*CH2CCHC + *O → *CHCCHC + *OH on Ru(0001) | rev-vdW-DF2 (remark: this method missed its lab check) | reaction barrier referenced to the separately adsorbed reactants 1.54 eV
the reaction MoO2(CH3)F* + H* → MoO2F* + CH4* on Mo(110) | optB88-vdW//rev-vdW-DF2 (remark: the same calculation in rev-vdW-DF2 missed its lab check; the saddle is only one stage's, and another may be higher; DFT didn't follow the whole path) | reaction barrier referenced to the separately adsorbed reactants 0.71 eV